DFT results

DFT-HSE06 gives the point defect Au$_\text{Hg}$ (site 1 of 3) in Ag$_{4}$Hg$_{3}$Sn$_{2}$Se$_{9}$ (P1) (1-in-6 replacement) a theoretical energy gap between occupied and unoccupied states of 0.000 eV.
vdW-DF2 gives the point defect Rh$_\text{Ir}$ in Rb$_{3}$IrO$_{4}$ (I4/mmm) (1-in-4 replacement) a theoretical energy gap between occupied and unoccupied states of 0.000 eV.
DFT-HSE06 gives CdSnSe$_{2}$ (P-1) a theoretical energy gap between occupied and unoccupied states of 0.055 eV.
optB86b-vdW gives the point defect Bi$_\text{Pt}$ (site 1 of 2) in TiPt$_{3}$S$_{8}$ (P-3m1) (1-in-12 replacement) a theoretical energy gap between occupied and unoccupied states of 0.000 eV.